DFT results

## Gd3NpO4Br4 [Amm2]
r²SCAN+rVV10 results
bulk layer spacing d: 7.94 angstrom
shortest interlayer contact distance d_min: 3.68 angstrom

## CuAsBrCl6 [P1]
r²SCAN+rVV10 results
bulk layer spacing d: 5.91 angstrom
shortest interlayer contact distance d_min: 3.17 angstrom

## Mo4TaSe10 [P1]
r²SCAN+rVV10 results
bulk layer spacing d: 6.40 angstrom
shortest interlayer contact distance d_min: 3.63 angstrom

## IrSrBa2 [Cmcm]
r²SCAN+rVV10 results
bulk layer spacing d: 7.21 angstrom
shortest interlayer contact distance d_min: 4.51 angstrom

## AlInS3 [Cmc21]
r²SCAN+rVV10 results
bulk layer spacing d: 9.64 angstrom
shortest interlayer contact distance d_min: 3.78 angstrom

## IrO9Se3 [Cc]
r²SCAN+rVV10 results
bulk layer spacing d: 6.15 angstrom
shortest interlayer contact distance d_min: 2.59 angstrom

## Pt2SbS6 [C2/m]
r²SCAN+rVV10 results
bulk layer spacing d: 5.61 angstrom
shortest interlayer contact distance d_min: 3.47 angstrom

## PdGeBi [C2/m]
r²SCAN+rVV10 results
bulk layer spacing d: 8.31 angstrom
shortest interlayer contact distance d_min: 3.47 angstrom

## C8H8CoN4O2S2 [P21/c]
r²SCAN+rVV10 results
bulk layer spacing d: 7.08 angstrom
shortest interlayer contact distance d_min: 2.44 angstrom

## RhCa2B [C2/m]
r²SCAN+rVV10 results
bulk layer spacing d: 7.71 angstrom
shortest interlayer contact distance d_min: 3.99 angstrom

## PdAgCl4 [P-1]
r²SCAN+rVV10 results
bulk layer spacing d: 5.47 angstrom
shortest interlayer contact distance d_min: 3.42 angstrom

## Sn4AsSe7 [Cm]
r²SCAN+rVV10 results
bulk layer spacing d: 12.07 angstrom
shortest interlayer contact distance d_min: 3.11 angstrom

## Ba2CaRh [Immm]
r²SCAN+rVV10 results
bulk layer spacing d: 6.51 angstrom
shortest interlayer contact distance d_min: 4.42 angstrom

## RhPtTe4 [P2/m]
r²SCAN+rVV10 results
bulk layer spacing d: 5.30 angstrom
shortest interlayer contact distance d_min: 3.45 angstrom

## ScSe3 [Cmcm]
r²SCAN+rVV10 results
bulk layer spacing d: 11.70 angstrom
shortest interlayer contact distance d_min: 4.00 angstrom

## MnCo5MgO12 [P1]
r²SCAN+U+rVV10 results
bulk layer spacing d: 9.23 angstrom
shortest interlayer contact distance d_min: 2.94 angstrom

## GaSeBr [Pmn21]
r²SCAN+rVV10 results
bulk layer spacing d: 7.79 angstrom
shortest interlayer contact distance d_min: 3.81 angstrom

## Ta3TeIBr6 [P3m1]
r²SCAN+rVV10 results
bulk layer spacing d: 6.78 angstrom
shortest interlayer contact distance d_min: 3.65 angstrom

## CoNbTe2 [P3m1]
r²SCAN+rVV10 results
bulk layer spacing d: 6.89 angstrom
shortest interlayer contact distance d_min: 3.95 angstrom

## Y4CO [P2/m]
r²SCAN+rVV10 results
bulk layer spacing d: 5.91 angstrom
shortest interlayer contact distance d_min: 3.78 angstrom

## Ta3SIBr6 [P3m1]
r²SCAN+rVV10 results
bulk layer spacing d: 6.37 angstrom
shortest interlayer contact distance d_min: 3.59 angstrom

## GaBr [C2/m]
r²SCAN+rVV10 results
bulk layer spacing d: 6.22 angstrom
shortest interlayer contact distance d_min: 3.66 angstrom

## Ca2CoSi [R3m]
r²SCAN+rVV10 results
bulk layer spacing d: 7.58 angstrom
shortest interlayer contact distance d_min: 4.28 angstrom

## W2O3I4 [P2/m]
r²SCAN+U+rVV10 results
bulk layer spacing d: 8.21 angstrom
shortest interlayer contact distance d_min: 3.96 angstrom